Simulation summary

Formula & Symmetry & System & Theory & Remark & Result \\
\hline
amorphous In-Ga-Zn-O (In:Ga:Zn = 3:1:1) & - & O atom (bonded to 3 In at 2.05 to 2.11 Å), defect-free quenched configuration #7 & LAK on r2SCAN geometries & such values missed their lab check; a learned potential made the glass & ¹⁷O QCC (C_Q) 5.38 MHz \\
Rh at a Σ = 19 (116)[1$\bar{1}$0] symmetric tilt GB in body-centred cubic Mo & - & Mo substitutional site, 0.9 Å off the boundary plane, 1 solute/0.61 nm² & r2SCAN & this method missed its lab check & solute binding energy relative to a substitutional site in bulk Mo, negative if bound -1.23 eV \\
osmium & P6$_3$/mmc, no. 194 & vacancy-mediated Na diffusion, Os-site substitutional–vacancy pair, vacancy also on the Os site & RPBE on r2SCAN geometries & not checked against measurements & E$_m$ in the (001) plane 2.81 eV; upper limit on the migration energy for diffusion in all three dimensions 2.94 eV; energy of the highest solute–vacancy exchange transition state above the lowest-energy solute–vacancy pair 0.65 eV; impurity–vacancy binding energy (positive if attractive) 0.47 eV \\
amorphous In-Ga oxide (In:Ga = 1:1) & - & Ga atom (bonded to 5 O at 1.87 to 2.01 Å), defect-free, quenched sample 5 & r2SCAN with semicore states & such values missed their lab check; a learned potential made the glass & gallium-71 quadrupolar coupling C_Q -12.0 MHz \\
Cu & Fm-3m & Co-P pair (Co on Cu's site and P on Cu's site), 108-site supercell, 2.44 Å apart, on lattice sites 2.53 Å apart, sharing 4 host neighbours & PBEsol on rescaled r2SCAN geometries & the same calculation in r2SCAN missed its lab check on indium's pairs in Cu and Ag & binding energy (positive for attraction) 0.233 eV \\
AlF$_3$ + HBr → AlBrF$_2$ + HF protolysis transition state in the gas phase & - & on the singlet surface & ωB97X-D3(BJ) & - & Al···F separation in the bond undergoing cleavage 1.77 angstrom; Mayer bond order of the scissile aluminum–fluorine bond 0.75; H···Br separation in the bond undergoing cleavage 1.62 angstrom; Mayer bond order of the scissile hydrogen–bromine bond 0.59; length of the developing aluminum–bromine bond 2.45 angstrom; BO_Mayer(Al–Br) of the forming bond 0.66 \\
densified vitreous SiO$_2$ & - & reaction Si-O + H2 → Si-H + H-O of one molecule with one Si-O bond, attack on Si bonded to 4 O, cleaving one typical 1.63 Å bond to O that bridges 2 Si at 131° & transition-state theory on r2SCAN+rVV10 & not checked against measurements; the glass is a bond-switching model; a higher saddle may lie on the way; no tunnelling or back reaction & common logarithm of the preexponential factor A in s⁻¹ (T = 25 °C, zero-point contribution included) 12.0; log₁₀ of the elementary-step rate constant in s⁻¹ once the molecule has reached the bond, at 400 °C -8.1; lg r at 400 °C (reaction frequency r per bond in s⁻¹, gas uptake equilibrated at 1 bar) -13.9; common logarithm of the preexponential factor A in s⁻¹ (T = 400 °C, zero-point contribution included) 12.0; log₁₀ of the elementary-step rate constant in s⁻¹ once the molecule has reached the bond, at 900 °C 0.3; lg r at 900 °C (reaction frequency r per bond in s⁻¹, gas uptake equilibrated at 1 bar) -5.2 \\
Zn adatom at a close-packed V(110) step & - & - & transition-state theory on PBEsol & the same calculation in r2SCAN+rVV10 missed its lab check on barriers & periphery-diffusion hopping rate per path along the foot of the step at 25 °C 1.4e+09 s⁻¹; periphery-diffusion hopping rate per path along the foot of the step at 100 °C 6e+09 s⁻¹; periphery-diffusion hopping rate per path along the foot of the step at 250 °C 3.2e+10 s⁻¹; periphery-diffusion hopping rate per path along the foot of the step at 400 °C 8.3e+10 s⁻¹ \\